La3AuSnS7 in P63; DFT-r2SCAN (remark: signs depend on the cell's orientation); lattice contribution to the linear electro-optic coefficient r33: 1.07 pm/V; lattice contribution to the linear electro-optic coefficient r51: 0.05 pm/V; lattice contribution to the linear electro-optic coefficient r41: -0.21 pm/V; lattice contribution to the linear electro-optic coefficient r13: -0.74 pm/V
Nb₂O₁₃Se₄ in Pc; DFT-r2SCAN (remark: signs depend on the cell's orientation); lattice contribution to the linear electro-optic coefficient r21: 1.72 pm/V; lattice contribution to the linear electro-optic coefficient r42: 1.29 pm/V; lattice contribution to the linear electro-optic coefficient r33: 0.87 pm/V; lattice contribution to the linear electro-optic coefficient r23: 0.55 pm/V; lattice contribution to the linear electro-optic coefficient r62: -0.60 pm/V; lattice contribution to the linear electro-optic coefficient r53: -0.28 pm/V
ZnNa₂SiO₄ in Pc; DFT-r2SCAN (remark: signs depend on the cell's orientation); lattice contribution to the linear electro-optic coefficient r11: -0.62 pm/V; lattice contribution to the linear electro-optic coefficient r31: 0.55 pm/V; lattice contribution to the linear electro-optic coefficient r13: 0.40 pm/V; lattice contribution to the linear electro-optic coefficient r42: -0.36 pm/V; lattice contribution to the linear electro-optic coefficient r51: 0.35 pm/V; lattice contribution to the linear electro-optic coefficient r23: -0.31 pm/V
ZnCaSrAsP in Cmc2₁; DFT-r2SCAN (remark: signs depend on the cell's orientation); lattice contribution to the linear electro-optic coefficient r23: -0.60 pm/V; lattice contribution to the linear electro-optic coefficient r13: -0.55 pm/V; lattice contribution to the linear electro-optic coefficient r33: 1.08 pm/V; lattice contribution to the linear electro-optic coefficient r42: 0.09 pm/V; lattice contribution to the linear electro-optic coefficient r51: -0.04 pm/V